Calculated properties

Co3GeO6 in R3 by r²SCAN => theoretical band gap 0.53 eV
ReVO₆ in P2₁, no. 4 by r2SCAN+rVV10 => net magnetic moment 0.00 μB/atom
BaBOF₃ in P2₁/c, no. 14 by r²SCAN => theoretical band gap 8.01 eV
Sb₂TeSe₂ in P2₁/m, no. 11 by r2SCAN+rVV10 => net magnetic moment 0.00 μB/atom
Os₂NaSi₂ in I4/mmm, no. 139 by r2SCAN+rVV10 => volume 16.3 Å³/atom
icosahedral boron arsenide (B₆As) by diffusion Monte Carlo on cohesion (with LDA's fixed nodes, against r2SCAN) => correction by diffusion Monte Carlo to the cohesive energy -0.11 eV per atom
magnesium metavanadate (MgV₂O₆) in C2/m, no. 12 by GGA-PBE => volume 15.1 Å³/atom
PbGe2O6 in P312 by r²SCAN => volume 10.5 Å³/atom